DFT results

Calculations on Hf<sub>0.5</sub>Zr<sub>0.5</sub>O<sub>2</sub> in the polar orthorhombic Pca2_1 structure with Gd replacing 6.25% and Ce replacing 3.12% of the cations, charge-balanced by vacancies on 1.56% of the O sites (stress-free, one quasi-random Zr15Hf14Gd2CeO63 cell, uniform polarization reversal through the tetragonal structure) with r2SCAN+rVV10 (remark: 4f levels left out) yield a transition-state cell volume normalized per cation site of 34.15 Å^3 and a calculated band gap (at the transition state) of 2.5 eV.